Calculated properties

RPBE//rev-vdW-DF2 predicts that the reaction AlH(CH3)Cl* → AlHCl* + CH3* on Al-terminated Al3Ta(110) (remark: this method puts whole depositions too far uphill) has a reaction energy with each species adsorbed separately of 0.58 eV.
RPBE on rescaled PBEsol geometries predicts that the CoSi<sub>2</sub> (375) surface (unreconstructed fluorite lattice, miscut from (111), terraces capped by a whole Si-Co-Si triple layer, third most favourable edge in PBEsol with chemical potentials halfway between their limits, 4-coordinate Co as the most undercoordinated atom, 1 Si atom missing per repeat compared with the bulk and terraces) (remark: not checked against measurements) has a surface energy per unit area (chemical potentials midway between the pure elements' limits) of 1.69 J/m2.
HSE gives the point defect H<sub>i</sub> in diamond cubic Si in Fd-3m, cubic (at the global minimum of its migration energy profile) (remark: the same calculation in r2SCAN missed its lab check) a defect relaxation volume in charge state -1 at E<sub>F</sub> = E<sub>VBM</sub> of 0.2 Å^3 and an Ω<sub>rel</sub> for q = -1 with E<sub>F</sub> at the conduction-band minimum of 3.1 Å^3.
CCSD(T)//ωB97X-D3(BJ) predicts that the gas-phase dissociation BCl3(NCMe) → BCl2(NCMe) + Cl (NCMe: acetonitrile) (remark: not checked against measurements) has a D_0 of 3.74 eV.
PW6B95-D3(BJ)//ωB97X-D3(BJ) predicts that the gas-phase adduct of TaF<sub>5</sub> with SiH<sub>2</sub>Cl<sub>2</sub> preceding the silylation step that forms Ta(SiHCl<sub>2</sub>)F<sub>4</sub> and HF (singlet state) (remark: not checked against measurements) has a H(298 K) − ΣH(free reactants, 298 K) of -30.4 kJ/mol.
r²SCAN gives O-vacancy defect near the interface of an amorphous HfO<sub>2</sub> film on amorphous Al<sub>2</sub>O<sub>3</sub> (5.1 Å from interface 2 in a-Al<sub>2</sub>O<sub>3</sub>, coordinated by 3 Al, E<sub>F</sub> at the a-HfO<sub>2</sub> VBM, chemical potential referenced to O<sub>2</sub> molecules) (remark: one site in one model; not converged with the cell's size; not checked against measurements) a formation energy for a defect charge of +1 of 3.94 eV.
rev-vdW-DF2 predicts that the band of the antisymmetric N-H stretch of weakly hydrogen-bonded NH2 bonded to Si (the higher in wavenumber of 2 such; one mode per cell) at the reacting site after the step Mo(CO)6 → Mo(CO)5* + CO on β-Si<sub>3</sub>N<sub>4</sub>(0001) with NH<sub>2</sub> and NH coverages of 6.0 and 6.0 nm⁻² (supercell cross-section 1.5 nm²) (remark: such values missed their lab check in r2SCAN+rVV10; the product may have lower forms) has an ω<sub>harm</sub> of 3529 cm⁻¹.
RPBE//rev-vdW-DF2 gives surface-bound SiOCH<sub>3</sub> on silicon-terminated NbSi<sub>2</sub>(10-12) (remark: the same calculation in rev-vdW-DF2 missed its lab check) a formation energy relative to CH<sub>4</sub>(g), H<sub>2</sub>O(g), SiH<sub>4</sub>(g) and H<sub>2</sub>(g) of 0.20 eV.
r2SCAN-D4//ωB97X-D3(BJ) predicts that the gas-phase dissociative ionization e⁻ + BaMe2 → BaMe⁺ + CH3 + 2 e⁻ (remark: not checked against measurements) has a thermochemical threshold at 0 K of 6.48 eV.
ωB97M-V//ωB97X-D3(BJ) predicts that the gas-phase dissociative electron attachment e⁻ + Zn(OH)(hfac) → Zn(OH) + hfac⁻ (hfac: hexafluoroacetylacetonato) (remark: not checked against measurements) has a thermochemical threshold at 0 K of 0.26 eV.
r2SCAN-D4//ωB97X-D3(BJ) predicts that the gas-phase abstraction Si(CH3)3(N(CH3)2) + H → Si(CH2)(CH3)2(N(CH3)2) + H2 has a Δ<sub>r</sub>H(298 K) of -25.5 kJ/mol.
r²SCAN gives ZrO<sub>2</sub> in the polar orthorhombic Pca2₁ phase with Al on 12.5% of the cation sublattice, layered by filling adjacent cation planes ⊥ b in turn, and charge-compensating vacancies on 3.12% of O sites (fully relaxed Zr<sub>28</sub>Al<sub>4</sub>O<sub>62</sub> supercell, single-domain, x_1 along the long axis and x_3 along P, with P referenced to fluorite) (remark: not checked against measurements; the polar phase is strongly distorted) a second-order elastic constant C44 of 55 GPa, a second-order elastic constant C55 of 45 GPa and a second-order elastic constant C66 of 76 GPa.
HSE06//r2SCAN+rVV10 gives the removal of one surface atom as HfF4(g) on initially clean m-HfO<sub>2</sub>(-111) with an adsorbed HF density of 10.7 × 10¹⁴ cm⁻² (1.31 nm^2 surface supercell) (remark: not checked against measurements; a rebuilt layer, which a real surface needn't reach; an upper bound) a minimum removal energy over the sites sampled, any ligands coming from the surface of 2.27 eV.
RPBE gives V_Mo-V_Al divacancy in AlMo<sub>3</sub> in Pm-3n, cubic (remark: not checked against measurements) a complex binding energy (Al vacancy and Mo vacancy, positive if bound) of -0.04 eV.
optB88-vdW on rev-vdW-DF2 geometries predicts that an ordered monolayer of the phosphonic acid C12H27O3P (R-PO(OH)2 → RPO3H* + H*, R = dodecyl, H* on a surface anion) on clean monoclinic WO<sub>3</sub>(001) (Γ = 3.69 molecules nm⁻², 2/cell) (remark: this kind of calculation missed its lab check; such changes were mostly too negative; protons moved, so the layer isn't quite the equation's product) has a coating-induced work function change Δφ from the vacuum level shift under flat-band conditions of -2.04 eV.
RPBE//r2SCAN+rVV10 predicts that the reaction Ga* + 3 F* + 2 HCl(g) → Ga vacancy + GaFCl2(g) + 2 HF(g) at a top Ga atom (originally bonded to 5 F) on (01-12) GaF<sub>3</sub> at the fivefold site (2.01 nm^2 surface supercell) (remark: r2SCAN+rVV10 missed its lab check on which materials etch) has a net reaction energy per atom removed of 1.53 eV.
optB88-vdW//r2SCAN+rVV10 predicts that the reaction [C6H6N]* + MoOF4 → F* + [C6H6N]MoOF3 at a full inhibitor layer of aniline (bound by aniline + OH* → C6H6N* + H2O; 4.5 per nm²), less one molecule per cell, on a-Al<sub>2</sub>O<sub>3</sub> (7.2 OH/nm²) (simulation cell cross-section 1.11 nm²) (remark: not checked against measurements; in the adsorbed product the ligand only bridges to the surface; its electronic state is in doubt; one patch of a glass that a learned potential made; the slab has a lower form) has a reaction energy with the products still adsorbed, referenced to the separated reactants of -0.51 eV.
HISS predicts that a Ge dangling bond back-bonded to three Ge atoms near the GeO<sub>2</sub>/Ge(001) interface (0.9 Å into the Ge from interface 1, total charge 0, reaction: Ge• + HF → Ge-F + H) (remark: one path at one site in one model; not checked against measurements) has a reaction energy, ΔE of 1.72 eV.
r2SCAN on PBEsol geometries gives magnesium replacing copper at the 60-degree (1/2)⟨110⟩ dislocation in Cu in Fm-3m, cubic (Burgers vector b = 1/2⟨110⟩, ξ = ⟨110⟩, glide on (111), linear defect density of 1 per 7.6 Å) (remark: this method missed its lab check) an E<sub>b</sub> to the dislocation, positive if attractive of 0.31 eV.
PBE0-D3(BJ)//ωB97X-D3(BJ) gives the gas-phase dissociative ionization e⁻ + GeMe(CF3) → Ge(CF3) + CH3⁺ + 2 e⁻ (remark: not checked against measurements) a thermochemical threshold at 0 K of 12.76 eV.
r²SCAN gives amorphous Ti<sub>42</sub>C<sub>17</sub>N<sub>41</sub> with one Ti atom replaced by Ta (site-averaged) (remark: not checked against measurements; a learned potential made the glass) an E<sub>sub</sub> with μ_Ta and μ_Ti set to the bulk elements of 0.91 eV.
GGA-PBEsol predicts that rutile-phase TiO<sub>2</sub> ((101) film at +0.5% biaxial strain, space group P1, the ideal rutile cell's axes, single domain at 0 K and fixed strain) (remark: the same calculation in r2SCAN+rVV10 missed its lab check; its symmetry isn't settled; r2SCAN+rVV10 missed a lab check of how strain shifts anatase's soft mode; undoped rutile TiO2 comes out much too soft) has an out-of-plane induced polarization at 1 MV/cm (softer sense) of 34.15 μC cm⁻² and an energy-storage density W at 1 MV/cm normal to the film in the softer sense of 11.09 J/cm³.
B3LYP-D4/C-PCM predicts that the attack of aqueous NH<sub>3</sub> on SiH(SiH<sub>3</sub>)<sub>2</sub>–H (molecular model of Si) with Si–H bond rupture (with 3 extra water molecules treated explicitly, 1 mol L⁻¹ etchant, direct pathway involving no adduct) (remark: this method missed its lab check; rough, as its top isn't a saddle) has a ΔG(lower → upper point) at T = 25 °C using the barrier-determining pair from ωB97M-V of 169.1 kJ/mol.
transition-state theory on optB88-vdW//r2SCAN+rVV10 predicts that the reaction Ru(dmbd)(CO)3 → Ru(dmbd)(CO)2* + CO* (Ru(dmbd)(CO)3 = tricarbonyl(2,3-dimethylbutadiene)ruthenium) at a full inhibitor layer of butylphosphonic acid (bound by BuPO3H2 → PC4H10O3* + ½ H2; 5.6 per nm²) on clean TiN (100) facet (cell footprint 1.78 nm², gas pressure set to 10 Pa) (remark: not checked against measurements; a surface atom is drawn up, over an unknown barrier; from a constrained structure, not a true saddle; its electronic state is in doubt; the final products' energy is unknown; with estimated vibrations) has a log10(net TOF / s⁻¹) at 150 °C, without competing reactions of -126.8, a log10(net TOF / s⁻¹) at 250 °C, without competing reactions of -103.1 and a log10(net TOF / s⁻¹) at 350 °C, without competing reactions of -87.0.